compound & symmetry & case & method & remark & result \\
\hline
Mg$_2$YPO$_6$ & R3, #146 & - & r²SCAN & - & ΔH$_f$ -2.9 eV atom⁻¹ \\
CoRhNi$_4$Zn$_2$C$_2$ & I4/mmm, #139 & - & r²SCAN & - & mean atomic volume 11 Å^3/atom \\
Ni$_3$Ag$_2$Cu$_2$ & I4mm, #107 & - & r²SCAN & - & ΔH$_f$ 0.2 eV atom⁻¹ \\
CsGdSeS & P2/m, #10 & - & PBEsol & - & ΔH$_f$ -1.8 eV atom⁻¹ \\
La$_6$AsP$_4$Bi & C2/m, #12 & - & MS2 & - & average DOS within approximately ±0.4 eV of the Fermi level 0.175 states/eV per atom \\
PbCoS$_2$ & P4/nmm, #129 & ferromagnetic (100) sheets with alternating magnetization & GAM & - & average DOS within approximately ±0.4 eV of the Fermi level 0.645 states/eV per atom \\
Mg2Gd3In & Cmmm & - & MACE-MPA-0 (machine-learned potential) & - & mean atomic volume 28 Å^3/atom \\
Pt14VNb & Imm2, No. 44 & - & SevenNet-0 (machine-learned potential) & - & ΔH$_f$ -0.3 eV atom⁻¹ \\
Rh$_7$Cd & Fm-3m, #225 & - & r2SCAN+SOC & - & ΔH$_f$ 0.0 eV atom⁻¹ \\
Sr$_2$LiAuO$_4$ & P4/mmm, #123 & - & PBEsol & doubtful: two programs disagree under PBEsol & hole conductivity effective mass (directional harmonic mean) 1.270 m₀ \\
FeCoNi$_2$ & I4/mmm, #139 & ε$_{biax}$ = -2.4% in the (001) plane & PBEsol+SOC & - & computed band gap 0.0 eV \\
O3-sodium cobalt oxide & R-3m, #166 & -1% uniaxial deformation along [1-100] & PET-OMat-S (machine-learned potential) & - & mean atomic volume 10 Å^3/atom \\
FeTe & Fm-3m & - & WC & not the ground state & computed band gap 0.0 eV \\
MnPt$_6$Ni$_5$ & Immm, #71 & - & PET-OMat-S (machine-learned potential) & - & lowest q = 0 optical phonon frequency ν$_{opt}$ (minus sign if imaginary) 81.34 1/cm \\
Ti2Ni6B & Fm-3m & - & LDA & - & computed band gap 0.0 eV \\
RhCo$_2$ & Fd-3m, #227 & - & MACE-MPA-0 (machine-learned potential) & - & B$_0$ 231 GPa \\